rock-salt lithium chloride (No. 225) | GW (G0W0@LDA) | calculated band gap 9.0 eV; vs measured: band gap = 9.4 eV (rock salt, mostly low-temperature values)